{"formula": "adsorbate-free Cu(111) surface", "case": "ordered monolayer of the alkyne C20H38 (R-C≡CH → RCC* + ½ H2, R = octadecyl), 5.21 × 10¹⁴ molecules/cm², 2 per cell", "xc": "rev-vdW-DF2", "remark": "this kind of calculation missed its lab check; such changes were mostly too negative", "work function shift relative to the uncoated surface [eV]": -1.92}
{"formula": "bare α-Al2O3(0001)", "case": "ordered monolayer of the thiol C8H18S (R-SH → RS* + H*, R = octyl, H* on a surface anion), 2.56 molecules per nm², 1 per cell", "xc": "BEEF-vdW on rev-vdW-DF2 geometries", "remark": "this kind of calculation missed its lab check; such changes were mostly too negative", "vacuum level shift ΔE_vac on coating, excluding band bending [eV]": 1.16}
{"formula": "adsorbate-free Co(0001) surface", "case": "ordered monolayer of the amine C12H27N (R-NH2 → RNH2*, R = dodecyl), 3.81 × 10¹⁴ molecules/cm², 1 per cell", "xc": "rev-vdW-DF2", "remark": "this kind of calculation missed its lab check; such changes were mostly too negative", "work function shift relative to the uncoated surface [eV]": -2.59}
{"formula": "clean monoclinic HfO2(-111)", "case": "ordered monolayer of the carboxylic acid C9H18O2 (R-COOH → RCOO* + H*, R = octyl, H* on a surface anion), 4.58 × 10¹⁴ molecules/cm², 2 per cell", "xc": "rev-vdW-DF2", "remark": "this kind of calculation missed its lab check; such changes were mostly too negative", "vacuum level shift ΔE_vac on coating, excluding band bending [eV]": -1.55}
{"formula": "adsorbate-free Ru(0001) surface", "case": "ordered monolayer of the phosphonic acid C10H6F17O3P (R-PO(OH)2 → RPO3* + H2, R = 1H,1H,2H,2H-perfluorodecyl), 2.65 × 10¹⁴ molecules/cm², 1 per cell", "xc": "optB88-vdW on rev-vdW-DF2 geometries", "remark": "this kind of calculation missed its lab check; such changes were mostly too negative; noisy by about 0.05 eV", "work function shift relative to the uncoated surface [eV]": 0.75}
{"formula": "adsorbate-free Mo(110) surface", "case": "ordered monolayer of the phosphonic acid C4H11O3P (R-PO(OH)2 → RPO3* + H2, R = butyl), 4.09 × 10¹⁴ molecules/cm², 2 per cell", "xc": "r²SCAN+rVV10 on rev-vdW-DF2 geometries", "remark": "this kind of calculation missed its lab check; such changes were mostly too negative", "work function shift relative to the uncoated surface [eV]": -1.42}
{"formula": "H–Si(111) (one H on each surface Si)", "case": "ordered monolayer of the alkene C4H8 (Si-H* + R-CH=CH2 → Si-CH2CH2R*, R = ethyl), 5.21 × 10¹⁴ molecules/cm², 2 per cell", "xc": "BEEF-vdW on rev-vdW-DF2 geometries", "remark": "this kind of calculation missed its lab check; such changes were mostly too negative", "vacuum level shift ΔE_vac on coating, excluding band bending [eV]": -0.90}
{"formula": "adsorbate-free W(110) surface", "case": "ordered monolayer of the phosphonic acid C6H6F9O3P (R-PO(OH)2 → RPO3H* + ½ H2, R = 1H,1H,2H,2H-perfluorohexyl), 3.54 × 10¹⁴ molecules/cm², 1 per cell", "xc": "r²SCAN+rVV10 on rev-vdW-DF2 geometries", "remark": "this kind of calculation missed its lab check; such changes were mostly too negative", "work function shift relative to the uncoated surface [eV]": -1.16}
{"formula": "adsorbate-free Ag(111) surface", "case": "ordered monolayer of the thiol C6H5F9S (R-SH → RS* + ½ H2, R = 1H,1H,2H,2H-perfluorohexyl), 2.32 × 10¹⁴ molecules/cm², 1 per cell", "xc": "optB88-vdW on rev-vdW-DF2 geometries", "remark": "this kind of calculation missed its lab check; without the metal adatoms that real thiolates bind; such changes were mostly too negative; noisy by about 0.05 eV", "work function shift relative to the uncoated surface [eV]": 0.26}
{"formula": "α-quartz SiO2(0001) surface with a geminal silanol density of 9.7 nm⁻²", "case": "ordered monolayer of the aminosilane C14H16F17NSi (O-H* + R-SiMe2(NMe2) → O-SiMe2R* + HNMe2, R = 1H,1H,2H,2H-perfluorodecyl), 2.44 × 10¹⁴ molecules/cm², 2 per cell", "xc": "rev-vdW-DF2", "remark": "this kind of calculation missed its lab check; such changes were mostly too negative", "vacuum level shift ΔE_vac on coating, excluding band bending [eV]": -0.16}
{"formula": "4H-SiC(0001), with one OH on each top Si atom", "case": "ordered monolayer of the silanetriol C12H28O3Si (O-H* + R-Si(OH)3 → O-Si(OH)2R* + H2O, R = dodecyl), 3.49 × 10¹⁴ molecules/cm², 2 per cell", "xc": "BEEF-vdW on rev-vdW-DF2 geometries", "remark": "this kind of calculation missed its lab check; on the hexagonally stacked one of this polytype's two terraces; such changes were mostly too negative; the silanes aren't cross-linked", "vacuum level shift ΔE_vac on coating, excluding band bending [eV]": 0.98}
{"formula": "adsorbate-free TiN(100)", "case": "ordered monolayer of the phosphonic acid C11H25O3P (R-PO(OH)2 → RPO3H* + ½ H2, R = undecyl), 3.2 × 10¹⁴ molecules/cm², 2 per cell", "xc": "r²SCAN+rVV10 on rev-vdW-DF2 geometries", "remark": "this kind of calculation missed its lab check; such changes were mostly too negative", "work function shift relative to the uncoated surface [eV]": 0.45}
{"formula": "bare monoclinic ZrO2(-111)", "case": "ordered monolayer of the phosphonic acid C4H11O3P (R-PO(OH)2 → RPO3H* + H*, R = butyl, H* on a surface anion), 4.51 molecules per nm², 2 per cell", "xc": "optB88-vdW on rev-vdW-DF2 geometries", "remark": "this kind of calculation missed its lab check; such changes were mostly too negative; a proton has passed between the heads, so the equation gives their average form", "vacuum level shift ΔE_vac on coating, excluding band bending [eV]": -1.19}
{"formula": "adsorbate-free Ta(110) surface", "case": "ordered monolayer of the carboxylic acid C5H10O2 (R-COOH → RCOO* + ½ H2, R = butyl), 3.72 × 10¹⁴ molecules/cm², 2 per cell", "xc": "optB88-vdW on rev-vdW-DF2 geometries", "remark": "this kind of calculation missed its lab check; such changes were mostly too negative; noisy by about 0.05 eV; a carboxylate has bent over, and binds through its carbon too", "work function shift relative to the uncoated surface [eV]": -1.62}
{"formula": "clean monoclinic WO3(001)", "case": "ordered monolayer of the carboxylic acid C3H6O2 (R-COOH → RCOO* + H*, R = ethyl, H* on a surface anion), 3.69 × 10¹⁴ molecules/cm², 2 per cell", "xc": "optB88-vdW on rev-vdW-DF2 geometries", "remark": "this kind of calculation missed its lab check; such changes were mostly too negative; protons moved, so the layer isn't quite the equation's product", "vacuum level shift ΔE_vac on coating, excluding band bending [eV]": -2.03}
{"formula": "bare Ir(111)", "case": "ordered monolayer of the phosphonic acid C12H27O3P (R-PO(OH)2 → RPO3H* + ½ H2, R = dodecyl), 4.49 molecules per nm², 2 per cell", "xc": "r²SCAN+rVV10 on rev-vdW-DF2 geometries", "remark": "this kind of calculation missed its lab check; such changes were mostly too negative", "work function shift relative to the uncoated surface [eV]": -2.65}
{"formula": "adsorbate-free Au(111) surface", "case": "ordered monolayer of the carboxylic acid C5H10O2 (R-COOH → RCOO* + ½ H2, R = butyl), 3.92 × 10¹⁴ molecules/cm², 2 per cell", "xc": "r²SCAN+rVV10 on rev-vdW-DF2 geometries", "remark": "this kind of calculation missed its lab check; such changes were mostly too negative; without the herringbone reconstruction", "work function shift relative to the uncoated surface [eV]": -0.58}
{"formula": "adsorbate-free Cu2O(111)", "case": "ordered monolayer of the phosphonic acid C10H6F17O3P (R-PO(OH)2 → RPO3H* + H*, R = 1H,1H,2H,2H-perfluorodecyl, H* on a surface anion), 3.23 × 10¹⁴ molecules/cm², 1 per cell", "xc": "optB88-vdW on rev-vdW-DF2 geometries", "remark": "this kind of calculation missed its lab check; such changes were mostly too negative; a non-stoichiometric surface may be more stable; includes a rearrangement of the surface", "vacuum level shift ΔE_vac on coating, excluding band bending [eV]": 0.27}
{"formula": "clean TiO2 anatase (101)", "case": "ordered monolayer of the sulfonic acid C4H10O3S (R-SO3H → RSO3* + H*, R = butyl, H* on a surface anion), 3.45 × 10¹⁴ molecules/cm², 2 per cell", "xc": "rev-vdW-DF2", "remark": "this kind of calculation missed its lab check; such changes were mostly too negative", "vacuum level shift ΔE_vac on coating, excluding band bending [eV]": -1.00}